compound, system, functional, remark, result
"HNEtMe adsorbed on Si0.5Ge0.5(100)-(2×1), with one H on each dimer atom", "adsorbed as the whole molecule, 0.82 per square nanometre", r2SCAN+rVV10, one random arrangement of the alloy, net Bader charge of the adsorbate 0.00 e; ΔE_vac on adsorption -0.33 eV
AlMe3 adsorbed on Ge(111) with one Cl on each top Ge atom, "adsorbed as the whole molecule, 0.80 per square nanometre", r2SCAN+rVV10, -, net Bader charge of the adsorbate 0.01 e; ΔE_vac on adsorption 0.05 eV
aniline adsorbed on bare wurtzite ZnO(10-10), "adsorbed as the whole molecule, 0.75 per square nanometre", r2SCAN+rVV10, -, net Bader charge of the adsorbate 0.15 e; ΔE_vac on adsorption -0.89 eV
SiHCl2(ads) on Si-terminated t-MoSi2(112) (N precoverage = 9.7 nm⁻²), periodic surface cell of 1.24 square nanometres, rev-vdW-DF2, the surface itself rearranges; the layer has a lower arrangement that the search missed; may include a further rebuilding of the surface, net Bader charge of the adsorbate -0.38 e; adsorption-induced work function change -0.28 eV; highest harmonic vibrational frequency of the adsorbate 2167 1/cm
RuCl(CO) on the Al-terminated (100) surface of RuAl precovered with 5.6 I/nm², periodic surface cell of 1.07 square nanometres, rev-vdW-DF2, -, net Bader charge of the adsorbate -1.32 e; adsorption-induced work function change 0.12 eV; highest harmonic vibrational frequency of the adsorbate 1680 1/cm
adsorbed CO2 on Ru(0001) with preadsorbed O at 5.9 atoms/nm², periodic surface cell of 1.02 square nanometres, rev-vdW-DF2, -, net Bader charge of the adsorbate 0.00 e; adsorption-induced work function change -0.33 eV; highest harmonic vibrational frequency of the adsorbate 2325 1/cm
MoO2(HCl)NCl* on the Mo/N-terminated β-Mo2N(001) surface, -, rev-vdW-DF2, "some starts fell apart, so it may be short-lived", net Bader charge of the adsorbate -1.85 e; ΔΦ (after minus before adsorption) at one adsorbate per 1.08 nm² 0.55 eV; highest harmonic vibrational frequency of the adsorbate 2603 1/cm
cyclo[C(CH2CH3)(SiCl2)CHCHCHCH] adsorbate on the Si-terminated IrSi(011) facet (axes b < a < c), -, rev-vdW-DF2, -, net Bader charge of the adsorbate -0.89 e; ΔΦ (after minus before adsorption) at one adsorbate per 1.57 nm² -0.27 eV; highest harmonic vibrational frequency of the adsorbate 3092 1/cm
SF6 on an otherwise clean Ir(111) surface, "adsorbed as the whole molecule, 0.98 per square nanometre", r2SCAN+rVV10, "at best metastable, as a reacted form is lower in r2SCAN+rVV10", net Bader charge of the adsorbate -0.05 e; work function change upon adsorption -0.15 eV
"H2Se at the mono-H-terminated Si(111) surface, one H per topmost Si", "adsorbed as the whole molecule, 0.87 per square nanometre", r2SCAN+rVV10, -, net Bader charge of the adsorbate 0.00 e; ΔE_vac on adsorption 0.18 eV
"surface-bound SiF on PtSi (011) in the b < a < c axis setting, Si-terminated", -, rev-vdW-DF2, -, net Bader charge of the adsorbate 0.50 e; ΔΦ (after minus before adsorption) at one adsorbate per 1.58 nm² 0.04 eV; highest harmonic vibrational frequency of the adsorbate 827 1/cm
"MoF6/monoclinic HfO2(-111) adsorption system, bare surface", "adsorbed as the whole molecule, 0.76 per square nanometre", r2SCAN+rVV10, "at best metastable, as a reacted form is lower in r2SCAN+rVV10", net Bader charge of the adsorbate -0.50 e; ΔE_vac on adsorption 0.42 eV
adsorbed RhCl2 on Rh(111) with preadsorbed O at 9.9 atoms/nm², periodic surface cell of 1.01 square nanometres, rev-vdW-DF2, "the layer rearranges into a higher form than its reference, and a lower one may exist; the search may have missed a lower arrangement of the layer", net Bader charge of the adsorbate 0.03 e; adsorption-induced work function change -0.37 eV; highest harmonic vibrational frequency of the adsorbate 281 1/cm
CH3CH2O on Co(0001), -, rev-vdW-DF2, -, net Bader charge of the adsorbate -0.54 e; ΔΦ (after minus before adsorption) at one adsorbate per 0.85 nm² -0.76 eV; highest harmonic vibrational frequency of the adsorbate 3010 1/cm
CH3CO on Ni(111), -, rev-vdW-DF2, -, net Bader charge of the adsorbate -0.39 e; ΔΦ (after minus before adsorption) at one adsorbate per 0.85 nm² -0.41 eV; highest harmonic vibrational frequency of the adsorbate 3013 1/cm
MoO(acac) on Mo(111), acac: acetylacetonate, rev-vdW-DF2, -, net Bader charge of the adsorbate -1.75 e; ΔΦ (after minus before adsorption) at one adsorbate per 1.2 nm² -0.35 eV; highest harmonic vibrational frequency of the adsorbate 3024 1/cm
OH adsorbed on Si-terminated CoSi2(111) precovered with 10.8 O per nm², 1.12 nm² cell, rev-vdW-DF2, the surface itself rearranges; the layer rearranges into a lower form than its reference; an adsorbed state may be short-lived; the layer has a lower arrangement that the search missed; may include a further rebuilding of the surface, net Bader charge of the adsorbate -0.77 e; adsorption-induced work function change 0.20 eV; highest harmonic vibrational frequency of the adsorbate 3603 1/cm
CCCHO on Cu(111), -, rev-vdW-DF2, -, net Bader charge of the adsorbate -0.75 e; ΔΦ (after minus before adsorption) at one adsorbate per 0.9 nm² -0.46 eV; highest harmonic vibrational frequency of the adsorbate 2961 1/cm
H adatom on a bare RuO2(110) slab, surface coverage 0.85 /nm², r2SCAN+rVV10, the slab's magnetism is unchecked; the slab's magnetism is probably much exaggerated, net Bader charge of the adsorbate 0.59 e; work function change upon adsorption -0.46 eV; absolute Hirshfeld spin moment of the adsorbate 0.00 μ_B
CH3N/TiN(100) with mixed N/Ti termination, -, rev-vdW-DF2, -, net Bader charge of the adsorbate -0.78 e; ΔΦ (after minus before adsorption) at one adsorbate per 1.07 nm² 0.35 eV; highest harmonic vibrational frequency of the adsorbate 2879 1/cm
atomic Cl adsorbed on Al/Sc-terminated Al3Sc(111) precovered with 8.6 Cl per nm², periodic surface cell of 1.16 square nanometres, rev-vdW-DF2, -, net Bader charge of the adsorbate -0.77 e; adsorption-induced work function change 0.01 eV; highest harmonic vibrational frequency of the adsorbate 253 1/cm
SiH3SiH adsorbed on Si-terminated ZrSi2(021) (axes c < a < b), -, rev-vdW-DF2, a bond is so stretched that an adsorbate may be little more than its pieces, net Bader charge of the adsorbate -0.30 e; ΔΦ (after minus before adsorption) at one adsorbate per 0.92 nm² -0.28 eV; highest harmonic vibrational frequency of the adsorbate 2181 1/cm
"WF6 on bare NiSi(010), Miller indices referred to the Pnma cell with b as the short axis", "adsorbed as the whole molecule, 0.89 per square nanometre", r2SCAN+rVV10, "partly dissociated, with a bond stretched by over 18%; the thin slab distorts; the surface is metastable, as it has a lower form; at best metastable, as a reacted form is lower in r2SCAN+rVV10", net Bader charge of the adsorbate -1.50 e; work function change upon adsorption 0.41 eV
SiClCH3 adsorbed on Si-terminated TaSi2(10-12), -, rev-vdW-DF2, -, net Bader charge of the adsorbate -0.06 e; ΔΦ (after minus before adsorption) at one adsorbate per 1.53 nm² -0.07 eV; highest harmonic vibrational frequency of the adsorbate 3029 1/cm